Computed values

According to LDA, ZrO₂ in the tetragonal P42/nmc phase with 37.5% cerium substitution on the cation sublattice (σ = 0, single SQS configuration, Zr₂₀Ce₁₂O₆₄) (remark: not checked against measurements) has a mean electronic dielectric constant of 6.51.
According to CCSD(T)//ωB97X-D3(BJ), the electron-attachment-induced fragmentation of vapor-phase CFI into CF⁻ and neutral I (remark: not checked against measurements) has an Eth (thermochemical, 0 K) of 1.48 eV.
At the PBEsol on r²SCAN+rVV10 geometries level, the 180° domain boundary on (112̄0) in wurtzite Al₀.₄₁₇Ga₀.₅₈₃N (a-plane (armchair) inversion domain boundary, one random occupation of 240 lattice sites) (remark: not checked against measurements) shows a domain wall formation energy (DWE) of 340 mJ/m² and a mean energy barrier for one-step propagation of a planar domain wall of 309 mJ/m².
According to rev-vdW-DF2//r²SCAN+rVV10, the removal of one surface atom as H2O(g) on hydroxylated monoclinic HfO₂ (001) surface with 7.6 bridging OH/nm², after uptake of 5.7 HF/nm² (lateral cell area of 1.05 nm²) (remark: not checked against measurements; a rebuilt layer, which a real surface needn't reach; an upper bound) has an energy cost of removal at the easiest site found, with any ligands abstracted from the surface of 0.91 eV.
According to r2SCAN, an O atom (bonded to 2 In, 1 Ga and 1 Zn at 1.85 to 2.37 Å) in a-InGaZnO₄ at a low density of 4.75 g/cm³ (sample 5, generated by quenching, no defect introduced) (remark: such values missed their lab check; a learned potential made the glass) has a ¹⁷O quadrupolar coupling constant C_Q of -2.19 MHz and an electric-field-gradient (EFG) asymmetry η of 0.70.
At the r²SCAN on HSE06 geometries level, Ge on Si's site next to interstitial Cr in diamond cubic Si (space group Fd-3m) (charge +1, spin 5/2, about C2v symmetry, nucleus: Ge with 4 Si at 2.39 to 2.47 Å and 1 Cr at 2.78 Å, part of the defect, 2.78 Å from the atom with the most spin) shows an integrated spin magnetization in the atom's Voronoi volume of 0.050 electrons.
At the rev-vdW-DF2 level, CCCCO(ads) → CCC(ads) + CO(ads) on Ru(101̄1) (remark: this method missed its lab check) shows an activation energy from the adsorbed reactant of 0.41 eV.
According to optB88-vdW//rev-vdW-DF2, dissociation of adsorbed COOH into adsorbed CO₂ and an adsorbed H atom on Si-terminated IrSi(011) (axes b < a < c) (remark: not checked against measurements) has a reaction energy with each species adsorbed separately of -0.11 eV.